Calculations on Cd3ZnTe4 in P-43m, #215 with SevenNet-0 (machine-learned potential) yield a ΔH_mix relative to ZnTe (R3m) and CdTe (R3m) of 4.991 meV atom⁻¹.